Simulation summary

## Al$_{5}$ZnV$_{6}$ (No. 71)
r2SCAN results
magnetization M: 0.00 μB per atom

## PtK$_{2}$RbO$_{2}$ (No. 58)
r2SCAN results
magnetization M: 0.17 μB per atom

## IrCuCa$_{3}$O$_{6}$ (No. 15)
r2SCAN results
magnetization M: 0.00 μB per atom

## Ba3CaPu2O9 (P321)
r2SCAN+U results
magnetization M: 0.00 μB per atom